First-principles data

PBEsol ΔSCF on r2SCAN+rVV10 geometries gives a Si atom (bonded to 2 H and 2 N) of intact adsorbed SiH2(NMe2)2 on amorphous HfO₂ with 6.7 OH groups/nm² (coverage 0.84 per nm²) (remark: its lab check passed, but had no case like this; one small patch, and a learned potential made the glass) a core-level Si 2p3/2 binding energy (from the vacuum level of the adsorbate-free surface, calibrated to one measured line) of 105.75 eV.